Calculated properties

## MgCoGe (space group P4/nmm)
DFT-r2SCAN results
remark: the magnetic order is undecided
magnetic moment per atom: 0.00 μ_B/atom

## ScTiC2 (space group R-3m)
DFT-r2SCAN results
magnetic moment per atom: 0.00 μ_B/atom

## ScKSeS (space group R-3m, No. 166)
r2SCAN+rVV10 results
magnetic moment per atom: 0.00 μ_B/atom

## samarium oxychloride (space group R-3m, No. 166)
r2SCAN+rVV10 results
remark: 4f moments left out
magnetic moment per atom: 0.00 μ_B/atom

## Ca5Ge5H2Br14 (space group P3m1)
vdW-DF-cx results
magnetic moment per atom: 0.00 μ_B/atom

## Li4Hf16Pd17Sn17 (space group I-4)
DFT-r2SCAN results
magnetic moment per atom: 0.00 μ_B/atom

## K<sub>2</sub>PdO<sub>6</sub>H<sub>6</sub> (space group R-3, No. 148)
r2SCAN+rVV10 results
magnetic moment per atom: 0.00 μ_B/atom

## Mg2PdZn (space group Fm-3m)
DFT-r2SCAN results
magnetic moment per atom: 0.00 μ_B/atom